Computed values

With HISS, we obtain for LiSrCuCl3F3 (P1) (remark: not the ground state; doubtful: the cell and its end members may not have kept one structure) an energy of mixing from LiSrCuF6 and LiSrCuCl6 in the P312 structure of 7.914 meV/atom.
With TM, we obtain for LiSrCuCl5F (P1) (remark: doubtful: it includes the strain energy of another functional's geometry) an energy of mixing from LiSrCuF6 and LiSrCuCl6 in the P312 structure of -17.29 meV/atom.